{"compound": "(100) MgCoGe surface", "space_group": "#129", "system": "17.3 Å slab", "method": "r2SCAN+rVV10", "average DOS within approximately ±0.2 eV of the Fermi level [states/eV per atom]": 0.672}
{"compound": "Au3Sb2", "space_group": "Pbam", "system": "(010) surface, 12.6 Å film", "method": "HSE06 hybrid DFT", "remark": "doubtful", "average DOS within approximately ±0.2 eV of the Fermi level [states/eV per atom]": 0.305}
{"compound": "(100) Ta2NbW2Mo4 surface", "space_group": "#12", "system": "19.3 Å slab", "method": "DFT (PBEsol)", "average DOS within approximately ±0.2 eV of the Fermi level [states/eV per atom]": 0.624}
{"compound": "alpha-VIr", "space_group": "Cmmm", "method": "r2SCAN meta-GGA", "average DOS within approximately ±0.2 eV of the Fermi level [states/eV per atom]": 0.503, "mean magnitude of the group velocity on the Fermi surface [10⁵ m/s]": 3.087}
{"compound": "Ba2CuZn", "space_group": "#194", "method": "r2SCAN meta-GGA", "average DOS within approximately ±0.2 eV of the Fermi level [states/eV per atom]": 0.859}
{"compound": "(11-20) Mo3RuCo2Si3 surface", "space_group": "#156", "system": "7.9 Å slab", "method": "DFT (PBEsol)", "average DOS within approximately ±0.2 eV of the Fermi level [states/eV per atom]": 0.625}
{"compound": "(100) HfFe4Ge2 surface", "space_group": "#136", "system": "10.4 Å slab", "method": "HSE12s", "average DOS within approximately ±0.2 eV of the Fermi level [states/eV per atom]": 0.377, "spin polarisation in the vicinity of the Fermi level [%]": 9.01, "max. atomic spin moment m_s [Bohr magnetons]": 3.367}
{"compound": "(110) RuNi4 surface", "space_group": "#87", "system": "11.9 Å slab", "method": "BLYP", "average DOS within approximately ±0.2 eV of the Fermi level [states/eV per atom]": 1.726}